r²SCAN on r²SCAN+rVV10 geometries run on Ru(0001), with a quarter layer of O in hcp hollows (2×2), surface Ru atom (bonded to O and 9 Ru, and to O of the adsorbate; 1.1 Å below the adsorbate-free surface's top heavy atom; one of 6 alike) beside intact adsorbed RuO4, coverage 0.99 per nm² (remark: partly dissociated, with a bond stretched by over 18%; at best metastable, as a reacted form is lower) finished: Bader charge on Ru in the ground state = 0.42 e, net Bader charge of the core-ionized ruthenium atom, core-hole charge included = 0.09 e, range of initial-state Ru 3d5/2 core-level shifts among like atoms (max − min) = 0.11 eV
r²SCAN on r²SCAN+rVV10 geometries run on clean (110)-oriented RuAl surface, surface Ru atom (bonded to H, 6 Al and 4 Ru, and to 2 C of the adsorbate; 0.2 Å above the adsorbate-free surface's top heavy atom; one of 2 alike) beside reacted GaEt3 (split into C2H5Ga (on Al and Ru) and 2 × C2H5 (on Ru)), surface coverage 1.00 nm⁻² (remark: other products may be lower) finished: Bader charge on Ru in the ground state = -1.37 e, net Bader charge of the core-ionized ruthenium atom, core-hole charge included = -1.27 e
r²SCAN run on Ru atom inserted into amorphous Si4O5N2, charge state +1, averaged over the lowest-energy site in each cell (remark: a learned potential made the glass) finished: net atomic charge of Ru from Bader analysis = 0.61 e, net spin moment = 3 Bohr magnetons